First-principles data

We ran TASK on Si_Zn-H complex near the a-Al2O3/a-InGaZn4O7 interface (2.6 Å deep in a-InGaZn4O7, measured from interface 1) (remark: one site in one model; a metastable level in HSE06; the same calculation in HSE06 missed its lab check) and found that its defect level (+2/+1) above E_V of a-InGaZn4O7 is 1.01 eV.
When H-decorated O vacancy near the interface of amorphous HfO2 on amorphous InGaZn4O7 (0.9 Å deep in a-InGaZn4O7, measured from interface 2) is calculated with TASK (remark: one site in one model; the glass itself may hold the carrier; the passivant doesn't stay bonded at the defect; a nearby site is lower; a lower state of another sort isn't counted; includes a wider rearrangement of the stack; the same calculation in HSE06 missed its lab check), the defect level (+2/+1) above E_V of a-InGaZn4O7 is 2.01 eV.